Calculated properties

Ag₂BaO₄ (space group I4₁/a) by DFT (r2SCAN) → electron-polaron mass m_pol 9.9 m₀
Nb₁₃CuO₃₃ (space group C2/m), Mg substituting for Cu, in the growth that favours it most by r2SCAN with HSE06 band edges (remark: further charges may be stable; By its imaginary polar vibration the perfect crystal would distort at 0 K, and these numbers are for the undistorted form) → midgap formation energy 1.24 eV
YCoGe (space group P4/nmm) by r2SCAN + spin-orbit coupling → magnetocrystalline anisotropy constant 0.11 MJ/m³, magnetocrystalline anisotropy energy 0.038 meV per magnetic atom
CrRh5Zn2 (space group I4/mmm) by r2SCAN + spin-orbit coupling → Cr orbital moment for magnetization along the c axis 0.014 μB, Cr orbital moment for magnetization along the a axis 0.016 μB
Cs₂TeOF₄ (space group Cmcm), free holes by HSE06 + spin-orbit coupling (remark: The holes are so heavy that they may hop rather than move in bands, which the calculation assumes) → 300 K Seebeck coefficient when doped to 1e+18 carriers per cubic centimeter 811 uV/K, 300 K Seebeck coefficient when doped to 1e+19 carriers per cubic centimeter 612 uV/K, 300 K Seebeck coefficient when doped to 1e+20 carriers per cubic centimeter 414 uV/K, 300 K Seebeck coefficient when doped to 1e+21 carriers per cubic centimeter 212 uV/K
Rh₂NpSi₂ (space group I4/mmm) by DFT (r2SCAN) → EFG tensor eigenvalue V_zz for Rh -2.04 ×10²¹ V/m², Rh quadrupolar asymmetry parameter η_Q 0.04, EFG tensor eigenvalue V_zz for Si 1.36 ×10²¹ V/m², Si quadrupolar asymmetry parameter η_Q 0.02
ZnFeMn₂N (space group P4/mmm) by r2SCAN + spin-orbit coupling → Mn orbital moment for magnetization along [0.22 0.22 1] 0.009 μB, Fe orbital moment for magnetization along [0.22 0.22 1] 0.055 μB, N orbital moment for magnetization along [0.22 0.22 1] -0.002 μB, μ_orb of Mn (spins ∥ [1 1̄ 0]) 0.010 μB, μ_orb of Fe (spins ∥ [1 1̄ 0]) 0.041 μB, μ_orb of N (spins ∥ [1 1̄ 0]) -0.002 μB
amorphous Ge39Sb28Se33 by r2SCAN with HSE06's shift (remark: a learned potential made the glass; this method failed a lab check: Tauc gap, between like materials) → calculated E_Tauc 0.575 eV
ScRhAu2 (space group I4/mmm), 197Au Mössbauer spectrum by DFT (r2SCAN) → Mössbauer quadrupole splitting of gold 0.38 mm/s, EFG tensor eigenvalue V_zz for Au 3.60 ×10²¹ V/m², Au quadrupolar asymmetry parameter η_Q 0.00
AgMoS₂O₈ (space group C2/m) by r2SCAN+U → average electron effective mass 3.40 m₀
pyrite-type RuSe₂, on the r2SCAN structure by G0W0 from PBE → calculated minimum direct band gap 0.88 eV
MnZnSn4 (space group I4/mcm) by r2SCAN + spin-orbit coupling → Mn orbital moment for magnetization along the c axis 0.032 μB, Mn orbital moment for magnetization along the a axis 0.034 μB